ωB97M-V//r²SCAN+rVV10 run on fluorinated β-Ga2O3(010) with 11.6 F/nm², reaction Ga(CH3CN)2* + 3 F* → Ga vacancy + GaF3(CH3CN)2(g) at a top Ga atom (originally bonded to 3 F and 2 O), 1.37 nm² surface cell (remark: not checked against measurements; a state may be metastable; the surface is metastable, as it has a lower form) finished: desorption energy (E_des) of the etch product = 5.07 eV
HSE06-D3(BJ)//r²SCAN+rVV10 run on bare monoclinic ZrO2(-111), reaction Zr* + TiF4(g) → [1 Ti in Zr's place]* + ZrF4(g) at a top Zr atom (originally bonded to 6 O), 1.33 nm² cell (remark: not checked against measurements) finished: reaction energy ΔE of the surface conversion = 0.80 eV